DFT results

MnRu4Ga3 in R-3m, on the lattice of MnCo4Ga3 by PBEsol -> min. optical phonon freq. at Γ (imag. as negative) 155.9 cm-1
Fe2NiGa in F-43m by HSE06 -> min. optical phonon freq. at Γ (imag. as negative) -261.9 cm-1
MgAg2SnSe3Te in Cm by PET-OMat-S (machine-learned potential) -> min. optical phonon freq. at Γ (imag. as negative) 28.19 cm-1
Ba2Mn2FeCoP4 in C222, at p = 6 GPa by PET-OMAD-S (machine-learned potential) -> min. optical phonon freq. at Γ (imag. as negative) 110.9 cm-1
Ti2Cu3Ga in R-3m by PET-OMat-S (machine-learned potential) -> min. optical phonon freq. at Γ (imag. as negative) 89.80 cm-1
Ag3VSe4 in P-43m by PET-MAD-S 1.6+D3(BJ) (machine-learned potential) -> min. optical phonon freq. at Γ (imag. as negative) 37.52 cm-1, mean phonon thermal conductivity κ_ph at a temperature of 300 K 0.713 W/m-K, Tr(κ_L)/3 at 300 K with zero isotopic mass variance 0.714 W/m-K
MgNb2Ni3 in P4/mmm, +1.6% isotropic strain within the (001) plane by PBEsol -> min. optical phonon freq. at Γ (imag. as negative) 95.47 cm-1
ordered CdS0.75Te0.25 in P-4m2 by vdW-DF2 -> min. optical phonon freq. at Γ (imag. as negative) 29.21 cm-1
Ag4CuGaAs in P4/mmm by HSE06 (remark: doubtful: it relaxed to a cell whose proportions differ from the given one's by over 8%) -> min. optical phonon freq. at Γ (imag. as negative) 29.26 cm-1
VIr2Rh in P4/mmm, +2% biaxial strain in the (110) plane by PBEsol -> min. optical phonon freq. at Γ (imag. as negative) 83.34 cm-1
YTeBr in Pmmn, +1% isotropic strain within the (001) plane by LDA -> min. optical phonon freq. at Γ (imag. as negative) 50.21 cm-1
AuSnSb2 in Cmmm, at p = 2 GPa by rev-vdW-DF2 -> min. optical phonon freq. at Γ (imag. as negative) 58.02 cm-1